Computed values

formula & system & theory & remark & segregation energy from the same sort of site in bulk TiSi2 (negative if bound) (most stable site) [eV] \\
\hline
substitutional Mo (on Ti) at the (113) twin interface in Strukturbericht C54 TiSi2 & 1.4 solute atoms per nm², with a the shortest axis and c the longest & r²SCAN & not checked against measurements; the solute's site lies off the boundary plane & -0.04 \\